formula & space group & case & theory & result & experimental value \\
\hline
TiO2 & P6222 & (10-11) surface, 7.8 Å film & PBE & electron affinity 4.39 eV & TiO2 (rutile, P42/mnm): electron affinity 4 eV \\
Y3AlIn2N6 & P3m1 & - & PBE & mean electron mass 0.19 m_e & - \\
LuReNiAl & F-43m & - & PET-OMat-S (machine-learned potential) & shear modulus (Hill average) 40.92 GPa; Young's modulus (Hill average) 111.1 GPa; elastic constant C11 170.4 GPa; elastic constant C12 109.3 GPa; elastic constant C44 49.80 GPa; Poisson's ratio (Hill average) 0.357 & - \\
Co & - & (111)-cut slab, approximately 8 Å thick, with Au on the outermost Co sites & AM05 & theoretical band gap 0.00 eV & - \\